Simulation summary

thermal ALD of TaSi2 on Si-terminated TaSi2(10-12) from TaCp(CO)4, then SiH2Cl2, doses: 10 Pa for 2 s then 100 Pa for 10 s, with 5 s purges by a mean-field microkinetic model on rev-vdW-DF2 (worse than guessing on published processes) (remark: this model missed its lab check; the model has no sink for the precursor's carbon, so any that stays limits growth; some by-products' volatility is assumed; saturation is unsure, as dense layers rebuild the surface; no growth of TaSi2, with solid SiC favoured; that may be false, as this functional puts deposition too far uphill) → net GPC (Si, 400 °C) 0.00 atoms/nm², net GPC (Ta, 400 °C) 0.00 atoms/nm²
thermal ALD of TiSi2 on Si-terminated C54-TiSi2(111) from Ti(C6H6)2, then SiH3N(CH3)2, doses: 10 Pa for 2 s then 100 Pa for 10 s, with 5 s purges by a mean-field microkinetic model on rev-vdW-DF2 (worse than guessing on published processes) (remark: this model missed its lab check; the model has no sink for the precursor's carbon, so any that stays limits growth; saturation is unsure, as dense layers rebuild the surface; no growth of TiSi2, with solid SiC favoured; that may be false, as this functional puts deposition too far uphill) → net GPC (Si, 100 °C) 0.00 atoms/nm², net GPC (Ti, 100 °C) 0.00 atoms/nm², net GPC (Si, 300 °C) 0.00 atoms/nm², net GPC (Ti, 300 °C) 0.00 atoms/nm²
thermal-mode ALD of WSi2, step 1 W(CO)6, step 2 SiH3Cl, on the Si-terminated tetragonal WSi2(112) growth surface, doses: 10 Pa for 2 s then 100 Pa for 10 s, with 5 s purges by a mean-field microkinetic model on optB88-vdW//rev-vdW-DF2 (worse than guessing on published processes) (remark: this model missed its lab check; growth from the precursor alone may be false; the model has no sink for the precursor's carbon, so any that stays limits growth; some by-products' volatility is assumed; saturation is unsure, as dense layers rebuild the surface; unlimited, CVD-like growth from an endless supply of gas, off the film's composition) → net GPC (Si, 400 °C) 17 atoms/nm², net GPC (W, 400 °C) 32 atoms/nm²